Calculated properties

ordered AlP$_{0.6}$As$_{0.2}$Sb$_{0.2}$ [R3m] / hybrid DFT (HSE06) / calculated energy gap: 0.72 eV
Pt3CdO6 [Cmmm] / HSEsol / calculated energy gap: 1.17 eV
H6 Li2 O6 Pt1 [P$\bar{3}$], -1.5% isotropic strain within the (0001) plane / DFT (LDA) / calculated energy gap: 2.65 eV
ordered Mg$_{0.25}$Cd$_{0.75}$Se$_{0.25}$Te$_{0.75}$ [R3m], +1.2% shear, axes [11$\bar{2}$0] and [0001] / PBE0 / calculated energy gap: 2.31 eV
C5 Si3 Ti1 W1 [P3m1], under uniaxial strain of -1.6% in the [11$\bar{2}$0] direction / HISS / calculated energy gap: 0.00 eV
ordered Sn$_{0.5}$Si$_{0.5}$O$_{2}$ [Cmmm], external pressure of 5 GPa / GW (G₀W₀@HSE06) / calculated energy gap: 5.41 eV
As1 Nb1 Ru1 [F$\bar{4}$3m] / hybrid DFT (HSE06) / calculated energy gap: 1.06 eV
ordered Cd$_{0.75}$Zn$_{0.25}$S [P$\bar{4}$3m] / DFT-PBEsol / calculated energy gap: 1.20 eV
Br6 Pd1 Se2 [P$\bar{1}$], external pressure of 1 GPa / r2SCAN+rVV10 / calculated energy gap: 1.27 eV
SrCO$_{3}$ (strontium carbonate) [R3m], under uniaxial strain of +1% in the [1$\bar{1}$00] direction / hybrid DFT (HSE06) / calculated energy gap: 6.27 eV
H1 Sn1 [R$\bar{3}$m] / MS0 (remark: doubtful: the gap is so narrow that the bands may be crossed or inverted) / calculated energy gap: 0.08 eV
SrGa2B2N [I4/mmm] / TM / calculated energy gap: 0.00 eV